Computed values

amorphous phase of In-Ga-Zn-O with 2:1:3 cation stoichiometry, H atom (neighbours Zn at 1.76 Å (which has 3 O), In at 1.79 Å (4 O); nearest O at 2.65 and 2.90 Å) at an O vacancy holding one H (charge -1; as H on metal; the missing O was bonded to 2 In and 2 Zn; nearest metals Zn at 1.9 Å, In at 1.9 Å, Zn at 2.3 Å, In at 2.6 Å and Zn at 3.7 Å) | HSE06 on r2SCAN geometries (remark: such values missed their lab check, which had only other elements; a learned potential made the glass; it may ionize in a larger cell; metals trap two of the electrons, and in HSE06 such forms are almost never as stable as charge +1) | C_Q (e²qQ/h) of ²H 0.066 MHz | electric field gradient asymmetry parameter 0.28
O vacancy in amorphous In–Ga–O with a cation ratio In:Ga of 3:1, 180-atom sample no. 8 | HSE06 + transition-state theory with r2SCAN prefactors (remark: a learned potential made the glass; not checked against measurements; corrected for the glass's own relaxation) | activation energy for defect diffusion (charge +2, 100–400 °C) 1.62 eV | log₁₀(D₀ / cm² s⁻¹) for charge state +2, 100–400 °C 0.5
monoclinic ordered In0.125Al0.875N [#8], Si_Al, an ordered alloy, on the 4b site with 4 N neighbours at a mean 1.89 Å | HSE06 + a hydrogenic model with r2SCAN's band mass (remark: the host's gap may be too narrow; this method missed its lab check) | charge-state transition level (+1/0) referenced to the VBM 4.50 eV | donor ionization energy (+1/0) 0.05 eV
Al3Ta [I4/mmm], randomly placed Al vacancies, D022 structure, 6.2 per 100 lattice sites, or 8% of the Al sites | r2SCAN on PBEsol geometries | density of states at the Fermi level 0.40 states/(eV atom)
gas-phase reaction Mn(dmae)2 → Mn(dmae) + dmae, dmae: 2-dimethylaminoethoxo | r2SCAN-D4//PBE0-D3(BJ) (remark: not checked against measurements; the functionals disagree widely) | BDE at 298 K 386.0 kJ/mol
single gas-phase pair of neutral Sc and Rh atoms, lowest electronic state found | scalar-relativistic r2SCAN | ε_HOMO(R = 0.6 Å) -3.08 eV | ε_HOMO(R = 0.7 Å) -3.77 eV | ε_HOMO(R = 0.8 Å) -3.99 eV | ε_HOMO(R = 0.9 Å) -3.88 eV | ε_HOMO(R = 1 Å) -3.71 eV | ε_HOMO(R = 1.1 Å) -3.57 eV
layered hexagonal Al0.67Sc0.33N, held flat, with Ti substituted on 18.8% of cation sites and 6.25% of cation sites left vacant for charge compensation, stress-free, one quasi-random Al20Sc16Ti9N48 cell | r2SCAN+rVV10 (remark: the same calculation in HSE06 missed its lab check) | calculated bandgap energy (counting any defect levels) 1.2 eV
amorphous phase of In-Ga-Zn-O with 2:1:2 cation stoichiometry, Zn atom (bonded to 4 O; 3.68 Å from the defect) at an O vacancy (charge 0; the missing O was bonded to 1 In, 1 Ga and 2 Zn; nearest metals Zn at 1.5 Å, Ga at 1.7 Å, In at 1.9 Å, Zn at 2.6 Å and Zn at 3.6 Å) | LAK on r2SCAN geometries (remark: such values missed their lab check; a learned potential made the glass; the sign means little, as η is near 1) | ⁶⁷Zn quadrupolar coupling constant C_Q 29.1 MHz
tetragonal zirconia (ZrO2) [#137], tetragonal structure, in shear on (010) along [100], other stresses relaxed | r2SCAN meta-GGA (remark: past the first instability in r2SCAN) | true shear stress at a shear strain of 10.5% 16.6 GPa | true shear stress at a shear strain of 14% 20.8 GPa | true shear stress at a shear strain of 17.5% 23.8 GPa | true shear stress at a shear strain of 19.5% 24.2 GPa | true shear stress at a shear strain of 21% 24.1 GPa | true shear stress at a shear strain of 21.9% 23.4 GPa
CH3C(C)CH2 on Ni(111) | rev-vdW-DF2 (remark: this method missed its lab check) | formation energy w.r.t. CH4(g) + H2(g) 3.47 eV
β-Ga2O3(100) slab in vacuum (8 cation layers, bulk space group C2/m), indexed on a 12.2 × 3.0 × 5.8 Å cell, bare | one-shot HSE06 on r2SCAN+rVV10 orbitals and geometries (remark: not checked against measurements; the k-mesh can miss a band edge) | mean ionization potential (IP) of the top and bottom surfaces 8.18 eV | average electron affinity (EA) of the top and bottom surfaces 4.11 eV | calculated bandgap energy (counting any surface states) 4.1 eV
amorphous SiO2 with 4.1 OH/nm², reaction O-[C4H12NSi]* + MoF6 → O-MoF5* + [C4H12NSi]F at a full inhibitor layer of bis(dimethylamino)dimethylsilane (bound by SiMe2(NMe2)2 + H* → SiC4H12N* + C2H7N; 2.1 per nm²), less one molecule per cell,, 1.45 nm² cell, gas at 10 Pa | transition-state theory on r2SCAN+rVV10 (remark: not checked against measurements; its electronic state is in doubt; one patch of a glass that a learned potential made; the reference layer relaxed to a lower form; the slab has a lower form; with estimated vibrations) | log10 of net reaction events per site per second at 250 °C, disregarding competing reactions -13.9 | log10 of net reaction events per site per second at 400 °C, disregarding competing reactions -10.7 | log10 of net reaction events per site per second at 550 °C, disregarding competing reactions -8.6
(0001) surface of β-Si3N4 with NH2 and NH coverages of 6.0 and 6.0 nm⁻², surface N atom (bonded to 2 H and Si, and to Hf of the adsorbate; donating an H bond to N; 0.1 Å above the adsorbate-free surface's top heavy atom; one of 2 alike) beside the adsorbed product of the step N-H* + N-HfCl3* → (N)2HfCl2* + HCl (earlier: HfCl4 binds at N-H and loses Cl as HCl), coverage 0.67 per nm² | r2SCAN+rVV10 (remark: the product may have lower forms) | shortest N-H bond distance 1.01 Å | length of the longest nitrogen–hydrogen bond 1.02 Å | bond distance R(N–Si) 1.75 Å | nitrogen–hafnium bond distance to the adsorbate 2.45 Å | H···N hydrogen-bond length (as donor) 2.24 Å
CF2O* → CF2* + O* on Rh(211) | rev-vdW-DF2 (remark: not checked against measurements) | energy change of the surface reaction, each species adsorbed on its own -0.23 eV
activated complex in the gas-phase abstraction reaction of MoO2Br2 with atomic hydrogen that yields MoO2Br and HBr, doublet path | ωB97X-D3(BJ) | breaking Mo–Br bond length 2.57 Å | MBO(Mo–Br) for the breaking bond 0.72 | d(H–Br) of the forming bond 1.95 Å | H–Br Mayer bond order (forming bond) 0.29
Gd-substituted wurtzite Al0.75Sc0.25N (4.17% cation-site substitution), stress-free, one quasi-random Al34Sc12Gd2N48 cell, single domain | r2SCAN meta-GGA (remark: not checked against measurements) | e33 2.11 C m⁻² | e31 -0.68 C m⁻² | e15 -0.29 C m⁻² | effective thin-film piezoelectric coefficient e31,f -1.76 C m⁻²
zinc-blende ZnSe, Si_Se | DD-RSH-CAM | 0–0 transition energy for hole capture starting from charge state -1 1.69 eV | Franck-Condon shift dFC for capture of a hole by a center of charge -1 0.44 eV | avg. phonon energy (h⁺ capture at q = -1) 21 meV | lower bound to the Huang-Rhys S factor for hole capture at a centre in charge state -1 20.4 | classical activation energy for non-radiative capture of a hole by the defect with charge -1 0.90 eV | peak photon energy emitted if hole capture by the -1 charge state is radiative 1.25 eV
near-interface As_Si defect on a Si DB site (three N neighbors) in the SiO2/Si3N4 stack, 2.0 Å into the amorphous Si3N4 from interface 1 | HSE06 hybrid DFT (remark: one site in one model; the defect moves or rebonds away from this site) | net magnetic moment (spin only) in charge state -2 0.00 μB | closest-neighbor bond length of the As atom, to N, charge state -2 1.857 Å | net atomic charge on the As atom from IAO population analysis, charge state -2 0.67 e
Ru(0001) surface with a 1/4 ML p(2×2) oxygen adlayer in hcp hollow sites, N atom (bonded to O, and to Ru of the surface) of intact adsorbed NO, coverage 0.99 per nm² | r2SCAN+rVV10 | bond distance R(N–O) 1.16 Å | N–Ru bond length to the surface 1.75 Å | height h above the top non-H atom of the adsorbate-free slab 0.8 Å
chlorinated rutile TiO2(110), with 2.6 terminal Cl and 2.6 bridging Cl per nm², surface Ti atom (bonded to 5 O and Cl; 2.5 Å below the surface's top heavy atom; one of 7 alike) | r2SCAN on r2SCAN+rVV10 geometries | ground-state q_Bader(Ti) 2.28 e | final-state Bader charge of Ti, including the core-hole charge 2.06 e | CLS_max − CLS_min for Ti 2p3/2 over like atoms (initial state) 0.39 eV
otherwise Br-covered Si(001)-2×1, reaction GeH4(g) → GeH3* + H* (dissociative adsorption) at the two atoms of one dimer (bare Si and bare Si), 2.36 nm² cell | transition-state theory on RPBE//r2SCAN+rVV10 (remark: r2SCAN+rVV10 missed its lab check on barriers) | log10 r (r in s⁻¹ per free site), from the gas phase at 1 Torr and 400 °C 0.3 | log10 r (r in s⁻¹ per free site), from the gas phase at 1 Torr and 600 °C 0.9 | log10 r (r in s⁻¹ per free site), from the gas phase at 1 Torr and 800 °C 1.3 | log10 r (r in s⁻¹ per free site), from the gas phase at 1 Torr and 1000 °C 1.6
bare (111)-oriented aluminum surface, surface Al atom (bonded to 6 Al, and to Cl of the adsorbate; 0.3 Å above the adsorbate-free surface's top heavy atom) beside the adsorbed product of the step MoO2Cl2 → MoO2Cl* + Cl*, coverage 0.91 per nm² | r2SCAN on r2SCAN+rVV10 geometries (remark: not fully relaxed in its magnetic state; the product may have lower forms) | ground-state q_Bader(Al) 0.77 e | final-state Bader charge of Al, including the core-hole charge -0.41 e
L12 lanthanum tristannide, r2SCAN structure | r2SCAN + Boltzmann transport with a constant mean free path (remark: not checked against measurements) | [ρ(B) − ρ(0)]/ρ(0) (orbital, B ⊥ J, mean of three axes, Bλ = 100 T nm) 2.3 % | [ρ(B) − ρ(0)]/ρ(0) (orbital, B ⊥ J, mean of three axes, Bλ = 1000 T nm) 51 % | orbital Δρ/ρ (B ∥ I, three-axis average, Bℓ = 100 T nm) 1.6 % | orbital Δρ/ρ (B ∥ I, three-axis average, Bℓ = 1000 T nm) 21 %
gaseous Mo(thd)3, thd: 2,2,6,6-tetramethyl-3,5-heptanedionato | PBE0-D3(BJ) | dipole moment of the molecule, μ 0.46 D | HOMO level -4.80 eV | calculated E_gap (HOMO-LUMO) 3.08 eV | zero point energy 2226.7 kJ/mol | standard molar entropy S°_m(298 K) 1117 J/(mol K) | harmonic frequency of the strongest IR band 1603 1/cm